First-principles data

crystal	space group	case	functional	result
Nb8Co7MgSr16O48	R-3	-	r2SCAN+U	density ρ 5.85 g cm⁻³; E_hull (compound itself excluded from the hull) 5 meV atom⁻¹
TiHfB4	P6/mmm	-	DFT (r2SCAN)	heat of formation -1.08 eV per atom
GdSeI	Pmmn	-	DFT (r2SCAN)	density ρ 5.21 g cm⁻³; E_hull (compound itself excluded from the hull) -16 meV atom⁻¹; cohesive energy 4.53 eV per atom
VAl7Y8O24	P-1	-	r2SCAN0	density ρ 5.46 g cm⁻³; E_hull (compound itself excluded from the hull) 5 meV atom⁻¹
In3La2Ca	P-3m1	-	r2SCAN+rVV10	heat of formation -0.62 eV per atom
PbPdY	P-62m	-	DFT (r2SCAN)	cell volume per atom 22.6 Å^3/atom
delta-Al3Pd2	P-3m1	-	DFT (r2SCAN)	magnetic moment 0.00 μ_B/atom
Ag3SmTe3	R-3	-	the study of doping limits (r2SCAN+rVV10, against HSE06's band edges)	n-type doping limit below the conduction band minimum 1.02 eV; p-type doping limit relative to the valence band maximum 0.03 eV
PdNa3As3	Pnma	-	DFT (r2SCAN)	heat of formation -0.43 eV per atom
PbCaK2O4	P2/m	-	r2SCAN+rVV10	shear modulus G 47 GPa; elastic modulus 119 GPa
TaAgCs2S4	Fddd	-	r2SCAN+rVV10	density ρ 4.46 g cm⁻³; E_hull (compound itself excluded from the hull) -13 meV atom⁻¹; cohesive energy 4.43 eV per atom
IrNi2Sc3	P4/mmm	-	r2SCAN+rVV10	bulk modulus B 138 GPa
Rb3NaNb4P8O32	P1	ISPIN = 1	hybrid DFT (HSE06)	cell volume per atom 16.4 Å^3/atom
Zr9VO20	P1	-	r2SCAN+U	heat of formation -3.65 eV per atom
CoZr2Si2	C2/m	-	DFT (r2SCAN)	bulk modulus B 160 GPa
Y8CN3	R-3m	(0001)-oriented surface	DFT (r2SCAN)	surface energy 0.95 J/m²
InSm3C	Pm-3m	(100)-oriented surface	RPBE	ΔE_H (RPBE) -0.78 eV; ΔE_N (RPBE) -1.95 eV; RPBE adsorption energy of H relative to that of N 1.172 eV
orthorhombic AIS	-	(120)-oriented surface	r2SCAN+rVV10	surface energy 0.56 J/m²
LaCO	C2/m	-	DD-RSH-CAM with spin-orbit coupling	calculated Eg 5.51 eV
Y3SiN2	P63/mmc	-	DFT (LDA)	bulk modulus B 135 GPa
Hf4GaN2	P63/mmc	(20-21) surface	DFT (r2SCAN)	work function 3.84 eV
CsCuTe3	C2/c	(010) surface	DFT (r2SCAN)	ionisation potential from a semi-local functional 3.67 eV; semi-local DFT electron affinity (EA) 3.14 eV
WNb7Ba8O28	P1	-	DFT (r2SCAN)	bulk modulus B 46 GPa
IrNiGe2	Pmc21	-	DFT (r2SCAN)	density ρ 11.36 g cm⁻³; E_hull (compound itself excluded from the hull) 27 meV atom⁻¹; cohesive energy 5.19 eV per atom; density of states at the Fermi level 0.29 per eV per atom